Calculated properties

PtMnTe₂ (Pmma) / DFT (PBEsol) / density of states within about 0.2 eV of the Fermi energy 0.701 states/eV per atom / DOS spin polarization near EF -17.49 % / maximum local spin moment 3.134 μB